First-principles data

formula & system & theory & remark & result \\
\hline
amorphous Al$_2$O$_3$ surface at a coverage of 7.2 OH per nm² & Mo atom (bonded to 4 N) of intact adsorbed Mo(NtBu)2(NMe2)2, adsorption density 0.45 nm⁻² & r²SCAN ΔSCF on r²SCAN+rVV10 geometries & its lab check passed, but had no case like this; one small patch, and a learned potential made the glass; the surface is metastable, as it has a lower form; its calibration, in a metal, may not carry over; at best metastable, as a reacted form is lower; a bond of the surface opens; less sure for a transition metal in a compound & core-level Mo 3d5/2 binding energy (from the vacuum level of the adsorbate-free surface, calibrated to one measured line) 235.87 eV \\
clean Co(0001) & Mo atom (in ClMoO2; bonded to 2 O and Cl, and to Co of the surface) of the adsorbed product of the step MoO2Cl2 → MoO2Cl* + Cl*, adsorption density 1.19 nm⁻² & PBEsol ΔSCF on r²SCAN+rVV10 geometries & its lab check passed, but had no case like this; its calibration, in a metal, may not carry over; the product may have lower forms; less sure for a transition metal in a compound & core-level Mo 3d5/2 binding energy (from the Fermi level, calibrated to one measured line) 229.23 eV \\
clean Mo(110) & surface Mo atom (bonded to 10 Mo, and to N and C of the adsorbate; 0.1 Å above the adsorbate-free surface's top heavy atom) beside reacted SiH2(NEt2)2 (split into C8H21N2Si (on Mo) and H (on Mo)), adsorption density 0.65 nm⁻² & RPBE ΔSCF on r²SCAN+rVV10 geometries & its lab check passed, but had no case like this; other products may be lower & core-level Mo 3d5/2 binding energy (from the Fermi level, calibrated to one measured line) 227.88 eV; core-level Mo 3d5/2 binding-energy shift (relative to the substrate's own line) -0.01 eV \\
bare (111) surface of cubic bixbyite In$_2$O$_3$ & Mo atom (in F5Mo; bonded to 5 F, and to O of the surface) of reacted MoF6 (split into F5MoO (with O from the slab, on In) and F (on In)), adsorption density 0.56 nm⁻² & PBEsol ΔSCF on r²SCAN+rVV10 geometries & its lab check passed, but had no case like this; its calibration, in a metal, may not carry over; other products may be lower; less sure, as electrons probably drifted into a level that the hole pulls down; functionals disagree widely; less sure for a transition metal in a compound & core-level Mo 3d5/2 binding energy (from the vacuum level of the adsorbate-free surface, calibrated to one measured line) 238.45 eV \\
clean Ir(111) & Mo atom (in Cl2MoO; bonded to O and 2 Cl, and to 2 Ir of the surface) of the adsorbed product of the step MoO2Cl2 → MoOCl2* + O*, adsorption density 0.98 nm⁻² & PBEsol ΔSCF on r²SCAN+rVV10 geometries & its lab check passed, but had no case like this; its calibration, in a metal, may not carry over; the product may have lower forms; less sure for a transition metal in a compound & core-level Mo 3d5/2 binding energy (from the Fermi level, calibrated to one measured line) 229.19 eV \\